* tetragonal GeO2, point defect Cd_Ge, minimum-energy configuration at every charge state: DD-r2SCAN (remark: the supercell may bias an open shell's anisotropy; not checked against measurements) lowest principal value of the elastic dipole (positive if it expands the crystal) (charge -1, Fermi level at the valence band top) 15.4 eV, middle principal value of the elastic dipole (positive if it expands the crystal) (charge -1, Fermi level at the valence band top) 24.1 eV, highest principal value of the elastic dipole (positive if it expands the crystal) (charge -1, Fermi level at the valence band top) 29.0 eV
* α-BeO, Li_Be–V_Be center, minimum-energy configuration at every charge state: DD-r2SCAN (remark: not checked against measurements) lowest principal value of the elastic dipole (positive if it expands the crystal) (charge -1, Fermi level at the valence band top) 4.6 eV, middle principal value of the elastic dipole (positive if it expands the crystal) (charge -1, Fermi level at the valence band top) 13.0 eV, highest principal value of the elastic dipole (positive if it expands the crystal) (charge -1, Fermi level at the valence band top) 17.7 eV
* HfO2 (Pca2_1), La_Hf–Ta_Hf center, minimum-energy configuration at every charge state: DD-r2SCAN (remark: the supercell may bias an open shell's anisotropy; not checked against measurements) lowest principal value of the elastic dipole (positive if it expands the crystal) (charge -1, Fermi level at the valence band top) 14.8 eV, middle principal value of the elastic dipole (positive if it expands the crystal) (charge -1, Fermi level at the valence band top) 17.3 eV, highest principal value of the elastic dipole (positive if it expands the crystal) (charge -1, Fermi level at the valence band top) 26.5 eV
* monoclinic O2Zr, Nb_Zr–O_i center, minimum-energy configuration at every charge state: DD-r2SCAN (remark: not checked against measurements) lowest principal value of the elastic dipole (positive if it expands the crystal) (charge -1, Fermi level at the valence band top) -7.6 eV, middle principal value of the elastic dipole (positive if it expands the crystal) (charge -1, Fermi level at the valence band top) -5.1 eV, highest principal value of the elastic dipole (positive if it expands the crystal) (charge -1, Fermi level at the valence band top) 3.7 eV